Formula	Symmetry	Case	Theory	Remark	Result
TiAl3 (titanium trialuminide)	I4/mmm	dissolved Ni, rich conditions defined by equilibrium with the elemental solids or by vacancy formation energies falling to zero, other intermetallic or compound phases disregarded	r²SCAN	this method missed its lab check; this route is in doubt	equilibrium activation energy Q for diffusion via Al vacancies in the Ti-rich limit, measured from its lowest-energy site 3.10 eV; equilibrium activation energy Q for diffusion via Al vacancies in the Al-rich limit, measured from its lowest-energy site 4.59 eV
RuAl	Pm-3m	dissolved Pd, rich limits set by the pure elements or spontaneous vacancies, ignoring other compounds	PBEsol on r²SCAN geometries	the same calculation in r2SCAN missed its lab check; this route is in doubt	equilibrium activation energy Q for diffusion via Al vacancies in the Ru-rich limit, measured from its lowest-energy site 7.46 eV; equilibrium activation energy Q for diffusion via Al vacancies in the Al-rich limit, measured from its lowest-energy site 11.22 eV
CuAl2 (copper dialuminide)	I4/mcm	dissolved Li, rich conditions defined by equilibrium with the elemental solids or by vacancy formation energies falling to zero, other intermetallic or compound phases disregarded	optB86b-vdW on r²SCAN geometries	the same calculation in r2SCAN missed its lab check; this route is in doubt	equilibrium activation energy Q for diffusion via Al vacancies in the Cu-rich limit, measured from its lowest-energy site 1.59 eV; equilibrium activation energy Q for diffusion via Al vacancies in the Al-rich limit, measured from its lowest-energy site 1.83 eV
Al3Sc (scandium trialuminide)	Pm-3m	dissolved Mg, rich conditions defined by equilibrium with the elemental solids or by vacancy formation energies falling to zero, other intermetallic or compound phases disregarded	r²SCAN	this method missed its lab check	equilibrium activation energy Q for diffusion via Al vacancies in the Al-rich limit, measured from its lowest-energy site 2.78 eV; equilibrium activation energy Q for diffusion via Al vacancies in the Sc-rich limit, measured from its lowest-energy site 1.97 eV